Simulation summary

Compound & Symmetry & Functional & Volume [Å³ per atom] \\
\hline
CsMgIrCl6 & P312 & r2SCAN & 30.2 \\